{"compound": "orthorhombic Sc3O4", "space_group": "Cmmm", "method": "r²SCAN", "contrast of the reflectance between polarisations at 633 nm [points]": 63, "mean ε2 of the transitions between bands from 800 to 2500 nm": 1.0, "mean absorption of a small sphere in water from 700 to 1350 nm [μm² per μm³]": 44.1, "mean absorption of a small sphere in water from 400 to 700 nm [μm² per μm³]": 7.0}
{"compound": "NaBa3O2", "space_group": "Pmmn", "system": "wavelength: 633, thickness: 10", "method": "r²SCAN", "contrast of the reflectance between polarisations at 633 nm [points]": 27, "mean absorption of a small sphere in water from 400 to 700 nm [μm² per μm³]": 32.8, "mean absorption of a small sphere in water from 700 to 1350 nm [μm² per μm³]": 24.5, "mean ε2 of the transitions between bands from 800 to 2500 nm": 9.0}